DFT results

Calculations on monoclinic yttrium copper tin telluride (YCuSnTe3) (#11) with r²SCAN+rVV10 yield a volume of 29.2 Å³ per atom. Calculations on triclinic C7H8CuIN2O (#2) with r²SCAN+rVV10 yield an elastic constant (C44) of 6.6 GPa, an elastic constant (C55) of 4.9 GPa, an elastic constant (C66) of 8.2 GPa, an elastic constant (C14) of 1.6 GPa, an elastic constant (C15) of -1.9 GPa and an elastic constant (C16) of -3.7 GPa. With r2SCAN, we obtain for tetragonal intermetallic IrPd4Pt4 (#139) a states at Fermi level with spin-orbit coupling of 1.48 per eV per atom. With r²SCAN+rVV10, we obtain for trigonal sodium strontium bismuth chloride (NaSrBiCl6) (#163) an energy of formation of -1.96 eV per atom. Calculations on monoclinic C14H12Cl2CuN4S2 (#4) with r²SCAN+rVV10 yield a volume of 10.9 Å³ per atom. Calculations on rhombohedral tin bismuth arsenide (SnBiAs2) (#160) with r²SCAN+rVV10 yield a mean Bader basin volume (Sn) of 24.5 Å³, a mean Bader basin volume (Bi) of 28.0 Å³ and a mean Bader basin volume (As) of 27.2 Å³. With r²SCAN+rVV10, we obtain for triclinic C8H8Cu3Na2O16 (#2) a nearest neighbours (H–C) of 1.10 Å, a nearest neighbours (C–O) of 1.24 Å, a nearest neighbours (Cu–O) of 1.94 Å and a nearest neighbours (Na–O) of 2.29 Å. Calculations on orthorhombic intermetallic Sr2Rh2ZnGa (#72) with r2SCAN yield a volume of 22.7 Å³ per atom.